DFT results

DFT-HSE06 gives a neutral Ti vacancy defect (VTi) in titanium niobium boride Ti₂NbB₄ (Immm, No. 71) (35-site supercell, all Δμ = 0 relative to the elemental phases) (remark: doubtful: it includes the strain energy of another functional's geometry) a formation energy E_f of 5.49 eV.

DFT-r2SCAN gives a neutral Pd vacancy defect (VPd) in intermetallic Mg₂Zr₃Pd₃ (P6₃/mcm, No. 193) (32-site supercell, all Δμ = 0 relative to the elemental phases) a formation energy E_f of 2.70 eV.

DFT-r2SCAN gives a neutral Pd vacancy defect (VPd) (site 1 of 3) in intermetallic Pd₅CuSn₂ (Pbam, No. 55) (32-site supercell, all Δμ = 0 relative to the elemental phases) a formation energy E_f of 1.17 eV.

PET-OMat-S (machine-learned potential) predicts that a neutral N vacancy defect (VN) (next to 4 Ta) in magnesium tantalum nitride MgTa₂N₄ (Cmcm, No. 63) (42-site supercell, all Δμ = 0 relative to the elemental phases) has a formation energy E_f of 2.40 eV.

DFT-HSE06 gives neutral H at an interstitial site (Hᵢ) in RbO₄Br (Pnma, No. 62) (48-site supercell, all Δμ = 0 relative to the elemental phases) a formation energy E_f of -0.36 eV.

SevenNet-l3i5 (machine-learned potential) predicts that neutral antisite Te on the Hg sublattice (TeHg) (next to 4 S) in Cd₃Hg₂S₄Te (Imm2, No. 44) (30-site supercell, all Δμ = 0 relative to the elemental phases) has a formation energy E_f of 1.29 eV.

SCAN+rVV10 gives a neutral Al vacancy defect (Va_Al) in D03-type V₃Al (V-rich environment, 32 atoms per supercell) (remark: doubtful: it includes the strain energy of another functional's geometry) a formation energy E_f of 2.22 eV.

BEEF-vdW gives a neutral O vacancy defect (VO) in WTlOBr₄ (C2/m, No. 12) (28-site supercell, all Δμ = 0 relative to the elemental phases) (remark: doubtful: it includes the strain energy of another functional's geometry) a formation energy E_f of 5.49 eV.

DFT-PBEsol gives neutral antisite Si on the Al sublattice (SiAl) in iron aluminum silicide Fe₅Al₂Si (Fmmm, No. 69) (32-site supercell, all Δμ = 0 relative to the elemental phases) a formation energy E_f of -0.41 eV.

DFT-PBEsol predicts that neutral antisite Ga on the Rh sublattice (GaRh) in intermetallic Rh₂Ga₅ (P1̄, No. 2) (Rh-rich environment, 28 atoms per supercell) has a formation energy E_f of 3.32 eV.

r²SCAN+rVV10 gives neutral interstitial Ge (Geᵢ) in SnGeSi₄N₈ (I4̄, No. 82) (28-site supercell, all Δμ = 0 relative to the elemental phases) a formation energy E_f of 7.43 eV.

r²SCAN+rVV10 gives a neutral Se vacancy defect (VSe) (next to 2 Al, 1 Cu and 1 Sn) in copper aluminum tin selenide CuAlSnSe₄ (Imma, No. 74) (28-site supercell, all Δμ = 0 relative to the elemental phases) a formation energy E_f of 2.40 eV.

DFT-PBEsol predicts that a neutral N-on-S antisite in Sc2NS (P63/mmc) (32-atom cell, from the pure elements) has a formation energy E_f of 1.63 eV.

r²SCAN+rVV10 gives a neutral Ba vacancy (site 1 of 2) in Ba3YHf2O9 (P-3m1) (30-atom cell, from the pure elements) a formation energy E_f of 10.36 eV.

SOGGA11 predicts that a neutral Ga-on-Rh antisite in RhCoZnGa (F-43m) (32-atom cell, from the pure elements) (remark: doubtful) has a formation energy E_f of 1.40 eV.

DFT-HSE06 gives neutral interstitial I (Iᵢ) in lead gold iodide Pb₂AuI₇ (P1̄, No. 2) (30-site supercell, all Δμ = 0 relative to the elemental phases) (remark: doubtful: it includes the strain energy of another functional's geometry) a formation energy E_f of 1.00 eV.

PET-OMat-S (machine-learned potential) predicts that neutral antisite Ag on the Rh sublattice (AgRh) (site 2 of 3) in intermetallic Sr₂Rh₄AgSn₃ (P4̄m2, No. 115) (30-site supercell, all Δμ = 0 relative to the elemental phases) has a formation energy E_f of 1.06 eV.

DFT-HSE06 predicts that neutral antisite Zn on the Cd sublattice (ZnCd) (next to 4 Se) in CdZnSSe (P3m1, No. 156) (48-site supercell, all Δμ = 0 relative to the elemental phases) has a formation energy E_f of -0.38 eV.

r²SCAN+D3(BJ)-ATM gives a neutral Sb vacancy defect (VSb) in In₃AlAs₂Sb₂ (Amm2, No. 38) (32-site supercell, all Δμ = 0 relative to the elemental phases) a formation energy E_f of 2.55 eV.

PET-OMAD-S (machine-learned potential) predicts that a neutral Pd vacancy in MgZrPd2 (P4/mmm) (32-atom cell, from the pure elements) has a formation energy E_f of 1.93 eV.

optB88-vdW predicts that neutral interstitial Au (Auᵢ) in intermetallic Au₆CuInSn₈ (P3̄m1, No. 164) (48-site supercell, all Δμ = 0 relative to the elemental phases) (remark: doubtful: it includes the strain energy of another functional's geometry) has a formation energy E_f of -0.42 eV.

optB88-vdW predicts that neutral antisite Ga on the Se sublattice (GaSe) (next to 1 Ga and 3 In) in indium gallium selenide In₃Ga₃Se₈ (R3̄m, No. 166) (28-site supercell, all Δμ = 0 relative to the elemental phases) (remark: doubtful: it includes the strain energy of another functional's geometry) has a formation energy E_f of 1.40 eV.

DFT-r2SCAN gives a neutral Zn vacancy defect (VZn) (next to 1 Pt and 2 Zn) in intermetallic La₃Pt₂Zn₄ (C2/m, No. 12) (27-site supercell, all Δμ = 0 relative to the elemental phases) a formation energy E_f of 1.07 eV.

MS0 predicts that a neutral Ga vacancy defect (VGa) (next to 1 P and 3 Sb) in In₂Ga₂PSb₃ (P3m1, No. 156) (32-site supercell, all Δμ = 0 relative to the elemental phases) (remark: doubtful: it includes the strain energy of another functional's geometry) has a formation energy E_f of 2.54 eV.